Calculated properties

compound  symmetry  method  result
La3Pd2Rh7  R-3m  DFT-r2SCAN  interband ε_2 at 3 eV 18; interband ε_2 at 5 eV 8.7
Y5PTe5  C2/m  r2SCAN+rVV10  elastic constant C44 24.0 GPa; elastic constant C55 47.4 GPa; elastic constant C66 24.0 GPa; elastic constant C15 -18.6 GPa; elastic constant C25 1.3 GPa; elastic constant C35 14.0 GPa
ZnIn2SnF6  R-3  DFT-r2SCAN  VB1–VB2 splitting 1.22 eV
AgGeS7Y3  P63  DFT-r2SCAN  G 31.2 GPa; Young's modulus 81.2 GPa; ν 0.30; crystallographic density D_x 4.44 g/cm3; bulk modulus B 67.0 GPa; universal anisotropy factor A_U 0.78
cubic perovskite Cl3CsPb  -  DFT-HSE06  theoretical smallest valence-to-conduction band separation at the same k-point 2.65 eV; theoretical SOC-corrected band gap 1.36 eV; theoretical smallest same-k valence-to-conduction gap with SOC 1.36 eV
GaLaNi2Si  P4/nmm  DFT-r2SCAN  average partial charge on lanthanum by Bader partitioning 1.53 e; average partial charge on nickel by Bader partitioning -0.61 e; average partial charge on gallium by Bader partitioning -0.10 e; average partial charge on silicon by Bader partitioning -0.20 e
Ga4Mg2Zn5  Immm  DFT-r2SCAN  volume-specific absorption cross-section σ_abs/V of a small sphere in H₂O (400–700 nm) 6.4 μm²/μm³; volume-specific absorption cross-section σ_abs/V of a small sphere in H₂O (700–1350 nm) 2.3 μm²/μm³
Cr3GaN  P21/m  DFT-r2SCAN  ρ × λ (worst axis) 96.2 ×10⁻¹⁶ Ω m²
NiSc  Pnma  DFT-r2SCAN  hyperbolic window width 0.00 eV; average interband dielectric loss factor ε″ over the 800–2500 nm band 39
AgScSe2  P-421m  r2SCAN shifted to the HSE06 gap  refractive index perpendicular to the c axis at 589 nm 3.82; refractive index n in the crystallographic c direction at λ = 589 nm 3.86
ErNi2Ge2  I4/mmm  DFT-r2SCAN  interband ε_2 at 0.5 eV 53; interband ε_2 at 0.75 eV 32; interband ε_2 at 1 eV 22; interband ε_2 at 1.25 eV 13; interband ε_2 at 1.5 eV 11; interband ε_2 at 2 eV 9.3
Al4Ga3Ta2  C2/m  DFT-r2SCAN  shortest Ga–Ga distance 2.66 Å; closest Ta–Ga contact distance 2.67 Å; shortest Al–Al distance 2.68 Å